Ru(CH₃CH)* → Ru* + CH₃CH* on the Ru(101̄1) surface
functional: r²SCAN+rVV10//rev-vdW-DF2
remark: this method puts whole depositions too far uphill
ΔE_rxn (species adsorbed separately): -0.25 eV

gas-phase dissociation Fe(O2CH)2⁻ (rearranged) → Fe(O2CH) + O2CH⁻
functional: ωB97M-V//ωB97X-D3(BJ)
remark: not checked against measurements; a ground state's spin is unsure
ΔE of dissociation at 0 K: 2.86 eV

wurtzite AlN with Zn on 12.5% of the cation sites and Si on 12.5% of the cation sites, stress-free, one quasi-random Al36Zn6Si6N48 cell
functional: DFT (r2SCAN)
remark: not checked against measurements
a-axis lattice parameter: 3.104 Å
cell length c: 5.001 Å

orthorhombic Ni₂Ge, geometry optimized at the r²SCAN level, axis convention b < a < c
functional: DFT (r2SCAN)
ρλ along the a axis at constant λ: 11.3 ×10⁻¹⁶ Ω m²
ρλ along the b axis at constant λ: 11.9 ×10⁻¹⁶ Ω m²
resistivity–mean free path product for transport along c, constant-λ approximation: 13.5 ×10⁻¹⁶ Ω m²
resistivity-mean free path product ρλ in the constant-λ approximation (from the orientationally averaged conductivity): 12.2 ×10⁻¹⁶ Ω m²

[Co(C₂H₃N₄)(H₂O)₅]+ in water, octahedral, quartet, ligand bound by 1 ring N; ligand, in any protonation state: 3-amino-1,2,4-triazole
functional: ωB97M-V/SMD//B3LYP-D4 with 12 explicit outer waters
total outer-water charge (IAO): 0.16 e

N₂H₄ on θ-TaN(0001), clean Ta-terminated slab, molecularly adsorbed at 1.12 per nm²
functional: RPBE
remark: the surface is metastable, as it has a lower form; at best metastable, as a reacted form is lower in r2SCAN+rVV10
shortest adsorbate–surface N–Ta distance: 2.36 Å

gas-phase reaction SiFI3 → SiFI + I2
functional: r²SCAN-D4//PBE0-D3(BJ)
remark: not checked against measurements
ΔH_rxn at 298 K: 296.2 kJ mol⁻¹

antiparallel SnS₂ bilayer undergoing an interlayer translation from the AbC AcB to the AbC BaC registry, compressed along the stacking direction at 8 GPa, stacking written bottom first, anions in caps
functional: HSE06-D3(BJ) on r²SCAN+rVV10 geometries
remark: not checked against measurements
change in the electrostatic potential step (top vacuum minus bottom vacuum): -147.7 mV
switchable out-of-plane polarization P_2D (half the absolute change in dipole per area): 0.654 pC/m

Al(CH₃)ClF* decomposition to AlClF* + CH₃* on an Al-terminated γ-TiAl(110) slab
functional: rev-vdW-DF2
breaking Al-C bond distance at the TS: 2.72 Å
absolute value of the transition-state imaginary frequency, frozen slab: 98 cm-1
transition-state net Bader charge of the adsorbate: -1.39 e
zero-point energy correction to the forward activation energy: -0.01 eV

the aqueous cleavage of the Si-N bond of Si(NHSiH3)3-NH2 (a cluster model of silicon nitride) by HO2⁻ (keeping its O-O bond), 3 further explicit waters, etchant at 1 mol/L, an alternative to the lowest path found, associative path
functional: PBE0-D3(BJ)/SMD//B3LYP-D4
remark: this method missed its lab check; ωB97M-V's Si-N barriers are far below those from measured etch rates
Gibbs free energy barrier at 25 °C (largest rise from the reactants or any preceding minimum): 47.5 kJ mol⁻¹

reaction Ta(Cp)* → Ta(cyclo[CCHCHCHCH])* + H* on Si-terminated TaSi2(10-12)
functional: rev-vdW-DF2
remark: this method missed its lab check
activation energy (Ea) relative to the adsorbed reactant state: 1.71 eV

InGaZnO₄ (amorphous), Ga atom (bonded to 4 O; 3.51 Å from the defect) at an O vacancy (charge 0; the missing O was bonded to 1 In, 1 Ga and 2 Zn; nearest metals Ga at 1.5 Å, Zn at 1.7 Å, In at 2.3 Å, Zn at 2.6 Å and Zn at 3.3 Å)
functional: HSE06 on r²SCAN geometries
remark: such values missed their lab check; a learned potential made the glass
⁷¹Ga quadrupole coupling C_Q (eQV_zz/h): -12.9 MHz

the reaction Al(N(CH3)3)* → Al* + N(CH3)3* on Al-terminated RuAl(100)
functional: rev-vdW-DF2
remark: this method missed its lab check; only an estimate, as no saddle converged
activation energy (Ea) relative to the adsorbed reactant state: 0.20 eV

Si₂H₆ on an otherwise clean Mo(110) surface, molecularly adsorbed at 0.89 per nm²
functional: r²SCAN+rVV10
remark: this method missed its lab check; partly dissociated, with a bond stretched by over 18%; at best metastable, as a reacted form is lower in r2SCAN+rVV10
energy of adsorption, negative when adsorption is favorable: -4.83 eV

amorphous mixed oxide of indium, gallium and zinc in the atomic proportions 1:4:1, Ga atom (neighbours O at 1.86, 1.86, 1.86 and 2.02 Å; nearest metal Zn at 2.75 Å; 1.96 Å from the defect) at an O vacancy (charge +1; the missing O was bonded to 3 Ga and 1 Zn; nearest metals Ga at 1.7 Å, Ga at 2.0 Å, Ga at 2.4 Å, Zn at 2.6 Å and Ga at 3.6 Å)
functional: HSE06 on r²SCAN geometries
remark: a learned potential made the glass; this form is never the stable one in HSE06
s contribution to the local spin moment in the PAW sphere: 0.016 electrons
p-electron spin moment of the atom within its PAW sphere: 0.025 electrons
d-projected spin population within the atomic PAW sphere: 0.011 electrons

CuAu-ordered Ga₀.₅Al₀.₅As, point defect Sn_Ga, ordered alloy
functional: DFT (r2SCAN)
N_unpaired (q = +1): 0.0
N_unpaired (q = 0): 1

the Al vacancy on Al/Zr-terminated L12 Al3Zr(100), ideal cut, lowest-energy termination
functional: r²SCAN + transition-state theory with r²SCAN vibrations
remark: this method missed its lab check on pure metals' adatoms; may include the magnetism of the slab's underside; uses lower magnetic states in which it wasn't relaxed
log₁₀(Dd / cm² s⁻¹) at 300 °C: -24.5
decimal logarithm of the thickness-weighted surface mass diffusivity δD in cm³/s at 100 °C in the stoichiometric crystal: -66.7
decimal logarithm of the thickness-weighted surface mass diffusivity δD in cm³/s at 300 °C in the stoichiometric crystal: -46.5
decimal logarithm of the thickness-weighted surface mass diffusivity δD in cm³/s at 400 °C in the stoichiometric crystal: -40.9

amorphous In-Zn oxide (In:Zn = 2:1), O atom (bonded to 2 In and 2 Zn at 1.96 to 2.20 Å), defect-free, quenched sample 1
functional: r²SCAN with semicore states
remark: such values missed their lab check; a learned potential made the glass
nuclear quadrupole coupling constant C_Q of ¹⁷O: -0.80 MHz

Er_Al at the 180° (101̄0) domain wall in wurtzite AlN, IDB* zigzag wall, q = 0, 93 Å² of wall per defect
functional: r²SCAN on r²SCAN+rVV10 geometries
remark: not checked against measurements
binding energy of the defect to the domain wall, positive for attraction: 0.030 eV
absolute value of the defect energy difference between the two domains: 0.000 eV

amorphous mixed oxide of indium, gallium and zinc in the atomic proportions 1:3:2, O atom (bonded to 1 Ga and 3 Zn at 1.84 to 2.10 Å), pristine structure from quench run 4
functional: r²SCAN with semicore states
remark: such values missed their lab check; a learned potential made the glass
nuclear quadrupole coupling constant C_Q of ¹⁷O: -1.75 MHz

electron-induced heterolytic dissociation YCl₃(OH₂) → YCl₃⁻ + H₂O⁺ in the gas phase
functional: B2GP-PLYP-D3(BJ)//ωB97X-D3(BJ)
remark: not checked against measurements
thermochemical threshold at 0 K: 12.16 eV

Si₀.₅Ge₀.₅(100)-(2×1), with one H on each dimer atom, after replacing 6.5 H per nm² by Br, reaction H(surface) + 1/2 Br2(g) → Br(surface) + 1/2 H2(g), A = 1.23 nm² per surface cell
functional: r²SCAN+rVV10
remark: this method missed its lab check on metals; one random arrangement of the alloy
mean ΔE_rxn from zero up to this coverage: -1.35 eV

HfCl4 adsorbed on Si(100)-(2×1), with one OH and one H on each dimer, and every OH on the same side of the row, coverage 0.85 per nm², intact
functional: r²SCAN+rVV10
remark: not checked against measurements
energy of adsorption, negative when adsorption is favorable: -1.25 eV

interstitial C in the subsurface of Si-terminated tetragonal WSi₂(112), 1.2 × 10¹⁴ C atoms/cm², most stable position down to a depth of 2.15 Å
functional: r²SCAN+rVV10 on rescaled rev-vdW-DF2 geometries
remark: the same calculation in rev-vdW-DF2 missed its lab check on pure metals
E_abs (C reference: CH₄(g) − 2 H₂(g), exothermic if < 0): 3.26 eV
energy relative to the C adatom: 0.92 eV

amorphous mixed oxide of indium, gallium and zinc in the atomic proportions 1:1:4, Zn atom (bonded to 4 O; 3.87 Å from the defect) at an O vacancy holding two H (charge 0; as two H on metals; the missing O was bonded to 4 Zn; nearest metals Zn at 1.9 Å, Zn at 2.0 Å, Zn at 2.1 Å, Zn at 2.1 Å and Zn at 3.7 Å)
functional: DFT (r2SCAN)
remark: such values missed their lab check; a learned potential made the glass; includes a lasting rearrangement of the glass
QCC C_Q for Zn-67: 34.1 MHz
quadrupole asymmetry parameter η: 0.89

amorphous In-Ga-Zn oxide (In:Ga:Zn = 1:1:2), O vacancy holding one H (charge 0; as H on metal; the missing O was bonded to 1 In, 1 Ga and 2 Zn; nearest metals Ga at 1.8 Å, Zn at 2.3 Å, In at 2.5 Å, Zn at 2.5 Å and Ga at 3.4 Å)
functional: DFT (r2SCAN)
remark: not checked against measurements; a learned potential made the glass; this form is never the stable one in HSE06
RMS field spread σB of the whole In, Ga and H EPR hyperfine pattern about its center of gravity: 552.9 mT
standard deviation σ of the entire In, Ga and H hyperfine pattern in ESR after removing the nucleus with the largest contribution: 14.8 mT
participation ratio P of the spin distribution (~160-atom cell, whole cell = 1): 0.039

amorphous Si3N4 with 4.3 F and 4.3 NH per nm², reaction N-H* + RuO4 → N-RuO3(OH)*, 1.16 nm² cell
functional: optB88-vdW//r²SCAN+rVV10
remark: not checked against measurements; a structure isn't fully relaxed; its edge-sharing tetrahedra may be unusually reactive; one patch of a glass that a learned potential made; the slab has a lower form
reaction energy from the separated reactants to the adsorbed products: 0.53 eV

La-substituted AlN in the zinc blende structure, with a La cation site fraction of 8.33%, σ = 0, single SQS configuration, Al₄₄La₄N₄₈
functional: DFT (r2SCAN)
remark: not checked against measurements
a-axis lattice parameter: 4.468 Å

polar orthorhombic (Pca21) ZrO2 with Ba on 3.12% of the cation sites and compensating vacancies on 1.56% of the O sites, (111) film at +3% biaxial strain, one quasi-random Zr31BaO63 cell, lowest unconstrained path found for polarization reversal in 32 formula units
functional: r²SCAN+rVV10
remark: not checked against measurements
energy barrier for polarization reversal: 16.3 meV per formula unit

EtOH adsorbed on GaN(0001), with NH2 on three in four of the top Ga atoms and NH3 on the rest, molecularly adsorbed at 0.95 per nm²
functional: ωB97M-V//r²SCAN+rVV10
remark: not checked against measurements; the slab has an unscreened polarization field
energy of adsorption, negative when adsorption is favorable: -0.44 eV

gaseous Nb(NtBu)Br, name: bromo(tert-butylimido)niobium
functional: binary-encounter-Bethe (BEB) theory on Hartree-Fock orbitals with an ωB97M-V threshold
remark: not checked against measurements; Hartree-Fock's electronic state may differ from DFT's
total electron ionization (EI) cross-section maximum: 21.5 Å²
electron energy at the ionization cross section maximum: 70 eV

bare (110) face of tungsten, inhibitor layer of p-toluidine (bound by toluidine → C7H8N* + ½ H2), slab cell with a surface area of 1.48 nm²
functional: rev-vdW-DF2//r²SCAN+rVV10
remark: r2SCAN+rVV10 missed its lab check on layers' densities and losses
saturation coverage, until sites run out or further molecules gain over 2.0 eV less than the first: 2.0 molecules per nm²